Computed values

At the HSEsol level, Cd11Zn4InPTe15 in Cm shows a ρ of 5.80 g/cc and a formation energy with respect to competing phases of 28 meV per atom.
According to r²SCAN, Ra3Ta4O12 in Im-3m has a ρ of 9.74 g/cc, a cohesive energy of the solid of 6.80 eV/atom and a N(E_F) of 0.186 per eV per atom.
At the r²SCAN level, TmCu3I3Cl3 in P-31m shows a ρ of 4.75 g/cc and a formation energy with respect to competing phases of 19 meV per atom.
At the r2SCAN+rVV10 level, PoO(TeO3) in P2_12_12_1 shows a ρ of 7.35 g/cc, a formation energy with respect to competing phases of 12 meV per atom and a cohesive energy of the solid of 3.86 eV/atom.
According to r²SCAN, ZnGa23Nb5PO48 in P1 has a ρ of 5.52 g/cc, a formation energy with respect to competing phases of 59 meV per atom and a cohesive energy of the solid of 5.25 eV/atom.
At the r²SCAN level, ScGaO3 in C2/m shows a ρ of 4.59 g/cc, a formation energy with respect to competing phases of 0 meV per atom and a cohesive energy of the solid of 6.05 eV/atom.
According to r²SCAN, Sr13Nb4O23 in C2 has a ρ of 5.05 g/cc, a formation energy with respect to competing phases of 40 meV per atom and a cohesive energy of the solid of 5.96 eV/atom.
At the r2SCAN+rVV10 level, Sr3TaF11 in Cmcm shows a ρ of 5.80 g/cc and a cohesive energy of the solid of 5.59 eV/atom.
According to r²SCAN, Ca2GdO3 in P-3m1 has a ρ of 5.65 g/cc, a formation energy with respect to competing phases of 73 meV per atom, a cohesive energy of the solid of 5.89 eV/atom and a N(E_F) of 0.17 per eV per atom.
According to r2SCAN+rVV10, Fe8SnSe18 in P2_1 has a ρ of 7.03 g/cc, a formation energy with respect to competing phases of 38 meV per atom and a cohesive energy of the solid of 3.70 eV/atom.
According to SCAN, Mg2Se3S in R-3 has a ρ of 4.08 g/cc.
At the r²SCAN level, NiPt in P-3m1 shows a ρ of 15.77 g/cc, a cohesive energy of the solid of 5.28 eV/atom and a N(E_F) of 0.588 per eV per atom.
According to r2SCAN+rVV10, AlSiO2(AsO4) in P2_12_12_1 has a ρ of 2.74 g/cc, a formation energy with respect to competing phases of 76 meV per atom and a cohesive energy of the solid of 5.60 eV/atom.
According to r2SCAN+rVV10, HgZn3Se4 in P-43m has a ρ of 6.18 g/cc, a formation energy with respect to competing phases of 20 meV per atom and a cohesive energy of the solid of 2.74 eV/atom.
According to r2SCAN+rVV10, NaMgGeSe3 in C2/m has a ρ of 4.12 g/cc, a formation energy with respect to competing phases of 30 meV per atom and a cohesive energy of the solid of 3.51 eV/atom.
According to r2SCAN+rVV10, MgZnSe2 in Pmn21 has a ρ of 4.25 g/cc, a formation energy with respect to competing phases of 25 meV per atom and a cohesive energy of the solid of 3.35 eV/atom.
At the r2SCAN+rVV10 level, Cd3Se2S in Immm shows a ρ of 6.71 g/cc, a formation energy with respect to competing phases of 58 meV per atom and a cohesive energy of the solid of 2.77 eV/atom.
According to r²SCAN, Mg6GeSe8 in Fm-3m has a ρ of 4.36 g/cc, a formation energy with respect to competing phases of 58 meV per atom and a cohesive energy of the solid of 3.48 eV/atom.
At the r2SCAN+rVV10 level, Na8As2S in C2/m shows a ρ of 2.36 g/cc, a formation energy with respect to competing phases of 34 meV per atom and a cohesive energy of the solid of 2.37 eV/atom.
At the r2SCAN+rVV10 level, Pb2MgSe3 in P-3m1 shows a ρ of 7.17 g/cc, a formation energy with respect to competing phases of 43 meV per atom and a cohesive energy of the solid of 3.58 eV/atom.
At the r²SCAN level, SmScO3 in Pnma shows a ρ of 6.37 g/cc and a formation energy with respect to competing phases of -25 meV per atom.
According to r²SCAN, ScCo3B in Pm-3m has a ρ of 6.77 g/cc, a formation energy with respect to competing phases of 97 meV per atom, a cohesive energy of the solid of 5.15 eV/atom and a N(E_F) of 0.31 per eV per atom.
At the r2SCAN+rVV10 level, Zn2Ga2S5 in C2 shows a ρ of 3.89 g/cc, a formation energy with respect to competing phases of 20 meV per atom and a cohesive energy of the solid of 3.65 eV/atom.
At the r2SCAN+U+rVV10 level, MgV2F12 in P31c shows a ρ of 3.28 g/cc and a formation energy with respect to competing phases of -24 meV per atom.
According to r²SCAN, Na3GaSiO5 in Pna2_1 has a ρ of 3.23 g/cc, a formation energy with respect to competing phases of 30 meV per atom and a cohesive energy of the solid of 4.82 eV/atom.
According to rev-vdW-DF2, ZnIBr in Pmmn has a ρ of 4.67 g/cc and a formation energy with respect to competing phases of 11 meV per atom.
At the r²SCAN level, Be3AlN3 in P63/mmc shows a ρ of 3.16 g/cc, a formation energy with respect to competing phases of 71 meV per atom and a cohesive energy of the solid of 5.45 eV/atom.
According to GGA-PBEsol, ZnFe3Ga28N32 in P3m1 has a ρ of 6.00 g/cc, a formation energy with respect to competing phases of 90 meV per atom and a N(E_F) of 0.13 per eV per atom.
At the r²SCAN level, V6Au3C4 in P-31m shows a ρ of 10.19 g/cc, a formation energy with respect to competing phases of 6 meV per atom, a cohesive energy of the solid of 5.78 eV/atom and a N(E_F) of 0.54 per eV per atom.
At the r²SCAN level, Bi2(SO4)2(S2O3) in Cc shows a ρ of 4.84 g/cc, a formation energy with respect to competing phases of 35 meV per atom and a cohesive energy of the solid of 4.12 eV/atom.
At the GGA-PBEsol level, MgZr8Al2Pb4N4 in Pm shows a ρ of 7.84 g/cc, a formation energy with respect to competing phases of 52 meV per atom and a N(E_F) of 0.38 per eV per atom.
According to r²SCAN, ScZr2N2Te in P6_3/mmc has a ρ of 6.91 g/cc, a formation energy with respect to competing phases of 268 meV per atom, a cohesive energy of the solid of 6.04 eV/atom and a N(E_F) of 0.66 per eV per atom.